Calculations on SrS2O6 [No. 146] with HSE06+BSE yield a binding energy of the lowest direct exciton of 2.770 eV, an energy of the lowest bright exciton of 5.448 eV and a refractive index at 589 nm with excitons of 1.581.
Calculations on Ca2Zn2OSe2F2 [No. 139] with HSE06+BSE yield a binding energy of the lowest direct exciton of 0.539 eV and a refractive index at 589 nm with excitons of 2.419.
With HSE06+BSE, we obtain for Hf2ZrSiO8 [I-42m] (on the lattice of Hf2ZrGeO8) a binding energy of the lowest direct exciton of 0.803 eV and a refractive index at 589 nm with excitons of 2.149.
With HSE06+BSE, we obtain for H2AsPZrO6 [P3m1] a binding energy of the lowest direct exciton of 1.099 eV, an energy of the lowest bright exciton of 5.366 eV and a refractive index at 589 nm with excitons of 1.849.
Calculations on GaVO4 [No. 216] (on the lattice of AlVO4) with HSE06+BSE yield a binding energy of the lowest direct exciton of 2.832 eV, an energy of the lowest bright exciton of 3.379 eV and a refractive index at 589 nm with excitons of 1.742.
With HSE06+BSE, we obtain for AlB2N3 [No. 119] (at 4.5 GPa) a binding energy of the lowest direct exciton of 0.387 eV, an energy of the lowest bright exciton of 4.580 eV and a refractive index at 589 nm with excitons of 2.216.
With HSE06+BSE, we obtain for SrCaNH [No. 160] a binding energy of the lowest direct exciton of 0.452 eV and an energy of the lowest bright exciton of 2.431 eV.
With HSE06+BSE, we obtain for Sr2Ag2AsPO8 [No. 38] a binding energy of the lowest direct exciton of 0.928 eV and a refractive index at 589 nm with excitons of 1.894.
Calculations on PCl3 [No. 173] (at 1 GPa) with HSE06+BSE yield a binding energy of the lowest direct exciton of 1.606 eV, an energy of the lowest bright exciton of 3.563 eV and a refractive index at 589 nm with excitons of 1.950.
With HSE06+BSE, we obtain for MgTiO3 [No. 161] (on the lattice of MgSnO3) a binding energy of the lowest direct exciton of 1.123 eV, an energy of the lowest bright exciton of 4.049 eV and a refractive index at 589 nm with excitons of 2.215. Measurements on unstrained MgTiO3 (geikielite (hexagonal), R-3) find a refractive index of 2.19 (mean index).
With HSE06+BSE, we obtain for monoclinic BaCO3 [P21/m] (at 12 GPa) a binding energy of the lowest direct exciton of 2.054 eV and a refractive index at 589 nm with excitons of 1.932. When BaCO3 (aragonite type, Pnma) at ambient pressure is measured, the refractive index is 1.62 (average over the principal directions).
With HSE06+BSE, we obtain for LiFe2IO6 [No. 146] a binding energy of the lowest direct exciton of 0.536 eV, an energy of the lowest bright exciton of 2.627 eV and a refractive index at 589 nm with excitons of 2.810.
Calculations on Be2F3I [No. 8] with HSE06+BSE yield a binding energy of the lowest direct exciton of 1.773 eV, an energy of the lowest bright exciton of 4.634 eV and a refractive index at 589 nm with excitons of 1.637.
With G0W0+BSE, we obtain for LaSeO3F [No. 2] (-3% uniaxial strain along [001]) (remark: doubtful) a binding energy of the lowest direct exciton of 1.723 eV, an energy of the lowest bright exciton of 5.788 eV and a refractive index at 589 nm with excitons of 1.739.
Calculations on MgSnF6 [Fm-3m] with HSE06+BSE yield a binding energy of the lowest direct exciton of 2.642 eV, an energy of the lowest bright exciton of 5.601 eV and a refractive index at 589 nm with excitons of 1.431.
Calculations on NaAgF2 [No. 11] (-1% uniaxial strain along [100]) with G0W0+BSE yield a binding energy of the lowest direct exciton of 1.301 eV, an energy of the lowest bright exciton of 3.158 eV and a refractive index at 589 nm with excitons of 1.673.